First-principles data

## β-Si3N4(0001) substrate with reactive-site densities of 6.0 NH2/nm² and 6.0 NH/nm², reaction N-H* + SiH2(NEt2)2 → N-SiH2(NEt2)* + HNEt2 (first ligand exchange), A = 1.50 nm² per surface cell
r2SCAN+rVV10 results
TS distance between the H and N atoms that become bonded: 1.35 Å
TS distance between the Si and N atoms that become bonded: 1.90 Å
TS bond length of the N–H bond that is cleaved: 1.31 Å
TS bond length of the Si–N bond that is cleaved: 1.92 Å
lower limit of the transition-state imaginary frequency: 1380 1/cm